First-principles data

With DD-r2SCAN, we obtain for Y on Al's site in wurtzite AlN (P63mc) (net spin 1 μB at charge +1 and 0 μB at charge 0) a (+1/0) level relative to the valence band maximum of 0.61 eV and a (+1/0) level's depth below the conduction band minimum of 6.04 eV.
Calculations on the Ir_{Ge} defect in Ge4Se3S (P-1) (ordered alloy, Wyckoff 2i, site coordination 1 S + 2 Se, d_avg = 2.53 Å) with r2SCAN+rVV10 with HSE06 band edges (remark: spin-orbit coupling matters here, and is left out; less sure for a partly filled d or f shell; a charge may not be stable) yield a (-2/-3) level relative to the valence band maximum of 1.15 eV and a (-2/-3) level's depth below the conduction band minimum of 0.31 eV.